Computed values

When interstitial Cl in YAl3N4 (Cm) (an ordered alloy) is calculated with r2SCAN (remark: this charge state isn't settled), the distance between Cl and its nearest neighbor N in the +1 charge state is 1.72 angstrom, the distance between Cl and its nearest neighbor N in the 0 charge state is 2.26 angstrom and the distance between Cl and its nearest neighbor Al in the -1 charge state is 2.31 angstrom.
We ran DD-RSH-CAM on Cl at an interstitial site in hexagonal boron nitride and found that its distance between Cl and its nearest neighbor N in the +1 charge state is 2.00 angstrom, its distance between Cl and its nearest neighbor N in the 0 charge state is 2.23 angstrom and its distance between Cl and its nearest neighbor B in the -1 charge state is 1.87 angstrom.